clean (2×2)-reconstructed GaAs(111)B surface, neutral Ge atom on Ga's site, in-plane supercell area 1.66 nm²
functional: r2SCAN+rVV10
remark: this method missed its lab check; a structure isn't fully relaxed; includes a rearrangement of the surface
segregation energy from the sixth atomic layer to the fourth atomic layer (negative if favourable): -0.08 eV

InN(0001)-(2×2)-In_ad, clean surface, neutral P atom on N's site, in-plane supercell area 1.30 nm²
functional: HSE06-D3(BJ)//r2SCAN+rVV10
remark: r2SCAN+rVV10 missed its lab check; includes a rearrangement of the surface
segregation energy from the sixth atomic layer to the fourth atomic layer (negative if favourable): -0.17 eV